Task: estimate the MACE-MPA-0 (machine-learned potential) result for tetragonal BaCu2S2 (+5.4% [001]/[100] shear strain).
Answer: ΔE vs. the undeformed cell 3.533 meV/atom and shear component of the stress tensor 1.056 GPa

Task: estimate the BEEF-vdW result for monoclinic GeSi5 (P2/c) (+3% (001) biaxial strain).
Answer: ΔE vs. the undeformed cell 17.93 meV/atom and average in-plane normal stress (+ tensile, − compressive) 4.438 GPa

Q: What does DFT-PBEsol give for monoclinic Ba3Cu6SiGe2 (C2/m) (+2.25% biaxial (001) strain at constant perpendicular cell length) (remark: doubtful)?
A: The ΔE vs. the undeformed cell is 12.68 meV/atom.

Task: estimate the PET-OMat-S (machine-learned potential) result for HfTiV2N4 (Pmm2) (+1.6% uniaxial strain along [001]).
Answer: ΔE vs. the undeformed cell 2.829 meV/atom and axial stress under uniaxial loading (tensile positive) 5.309 GPa

Q: What does MACE-MPA-0 (machine-learned potential) give for rhombohedral Tl4MnSnF12 (R-3m) (-0.5% (0001) biaxial strain)?
A: The ΔE vs. the undeformed cell is 0.092 meV/atom and the average in-plane normal stress (+ tensile, − compressive) is -0.146 GPa.

Task: estimate the PET-OMat-S (machine-learned potential) result for monoclinic CaNbVO6 (Cm) (+1.5% [010]/[100] shear strain).
Answer: ΔE vs. the undeformed cell 0.455 meV/atom and shear component of the stress tensor 0.700 GPa

Q: What does PBEsol+D3(BJ)-ATM give for delafossite LaCuO2 (+1.6% biaxial (10-10) strain at constant perpendicular cell length)?
A: The ΔE vs. the undeformed cell is 7.316 meV/atom and the average in-plane normal stress (+ tensile, − compressive) is 4.091 GPa.

Task: estimate the PET-OMat-S (machine-learned potential) result for orthorhombic tantalum(V) nitride (Cmcm) (uniaxially strained by +3% along [001]).
Answer: ΔE vs. the undeformed cell 10.26 meV/atom and axial stress under uniaxial loading (tensile positive) 8.288 GPa